Calculated properties

Calculations on Fe_i-Al_Si in diamond cubic elemental silicon (space group Fd-3m, no. 227) (charge 0, spin 3/2, about Cs symmetry, nucleus: Si with 4 Si at 2.32 to 2.39 Å and 1 Fe at 2.50 Å, 2.5 Å from the atom with the most spin) with r2SCAN on HSE06 geometries (remark: the isotropic part lacks core polarization) yield a Fermi-contact hyperfine coupling a for silicon-29 of 3.36 MHz and a silicon-29 dipolar hyperfine coupling constant (A∥ − A_iso)/2 of 1.02 MHz.